Calculated properties

When a surface Si atom (bonded to Si and 2 Ge, and to O of the adsorbate; level with the adsorbate-free surface's top heavy atom) beside reacted HCHO (turned into CH3O (with H from the slab, on Si)) on H/Si0.5Ge0.5(100)-(2×1) with two H per dimer, one on each atom (coverage 0.82 per nm²) is calculated with r²SCAN on r²SCAN+rVV10 geometries (remark: one random arrangement of the alloy; other products may be lower), the Bader charge on Si in the ground state is 1.09 e and the final-state partial charge on Si from Bader analysis, including the charge of the core hole is 0.22 e.

We ran DFT (r2SCAN) on a titanium substitutional on silicon adjacent to an oxygen substitutional on carbon (Ti_Si–O_C) in 4H-silicon carbide (4H polytype, charge 0, on the C site with 4 Si at 1.88 to 1.90 Å and the Si site with 4 C at 1.88 to 1.89 Å) (remark: the ground state's spin is unsure) and found that its mean Bader charge on 2 Si atoms at 3.5 Å from the defect centre is 2.73 e, its mean Bader charge on 2 C atoms at 3.7 Å from the defect centre is -2.75 e and its Bader partial charge q on one silicon atom lying 3.7 Å from the defect center is 2.73 e.